crystal & space group & functional & remark & result \\
\hline
K3(B12H12)I & R-3m & r²SCAN & has imaginary modes & most imaginary phonon frequency -42 cm⁻¹; phonon cut-off frequency ν_max 2606 cm⁻¹ \\
SrAu2O2 & I4_1/amd & r²SCAN & has imaginary modes & most imaginary phonon frequency -130 cm⁻¹; phonon cut-off frequency ν_max 602 cm⁻¹; maximum ω_LO(Γ) 600 cm⁻¹ \\
Sr2V(BO3)2 & R-3m & r2SCAN+U & has imaginary modes & most imaginary phonon frequency -54 cm⁻¹; phonon cut-off frequency ν_max 1368 cm⁻¹; maximum ω_LO(Γ) 1367 cm⁻¹ \\
LaHgTc2O8 & P-3m1 & r2SCAN+rVV10 & has imaginary modes & most imaginary phonon frequency -23 cm⁻¹ \\
antiperovskite Mg3AsN & Pm-3m & r²SCAN & has imaginary modes & most imaginary phonon frequency -49 cm⁻¹; phonon cut-off frequency ν_max 630 cm⁻¹; maximum ω_LO(Γ) 629 cm⁻¹ \\
antifluorite K2PtCl6 & Fm-3m & r2SCAN+rVV10 & has imaginary modes & most imaginary phonon frequency -15 cm⁻¹; phonon cut-off frequency ν_max 353 cm⁻¹ \\
MgGe2Te3 & Immm & r2SCAN+rVV10 & has imaginary modes & most imaginary phonon frequency -82 cm⁻¹; phonon cut-off frequency ν_max 214 cm⁻¹; maximum ω_LO(Γ) 214 cm⁻¹ \\
K2NaNiF6 & I4/mmm & r2SCAN+U & has imaginary modes & most imaginary phonon frequency -27 cm⁻¹; phonon cut-off frequency ν_max 678 cm⁻¹; maximum ω_LO(Γ) 678 cm⁻¹ \\
Ni2AlO4 & Imma & r2SCAN+U & has imaginary modes & most imaginary phonon frequency -279 cm⁻¹ \\
silver hexafluoroarsenate & Fm-3m & r²SCAN & has imaginary modes & most imaginary phonon frequency -44 cm⁻¹; phonon cut-off frequency ν_max 714 cm⁻¹; maximum ω_LO(Γ) 714 cm⁻¹ \\
Ca3W2N6 & I4/mmm & r²SCAN & has imaginary modes & most imaginary phonon frequency -135 cm⁻¹; phonon cut-off frequency ν_max 992 cm⁻¹ \\
SeF & P1 & r2SCAN+rVV10 & has imaginary modes & most imaginary phonon frequency -16 cm⁻¹; phonon cut-off frequency ν_max 665 cm⁻¹; maximum ω_LO(Γ) 665 cm⁻¹ \\
RbSbB2O6 & Pmn2_1 & r²SCAN & has imaginary modes & most imaginary phonon frequency -108 cm⁻¹; phonon cut-off frequency ν_max 1510 cm⁻¹; maximum ω_LO(Γ) 1510 cm⁻¹ \\
Mg5FeO6 & C2/m & r2SCAN+U & has imaginary modes & most imaginary phonon frequency -401 cm⁻¹; phonon cut-off frequency ν_max 680 cm⁻¹; maximum ω_LO(Γ) 680 cm⁻¹ \\
LaNiIrO6 & P312 & r2SCAN+U & has imaginary modes & most imaginary phonon frequency -54 cm⁻¹; phonon cut-off frequency ν_max 738 cm⁻¹ \\
SrY2GeN4 & Cmcm & r²SCAN & has imaginary modes & most imaginary phonon frequency -12 cm⁻¹; phonon cut-off frequency ν_max 832 cm⁻¹; maximum ω_LO(Γ) 832 cm⁻¹ \\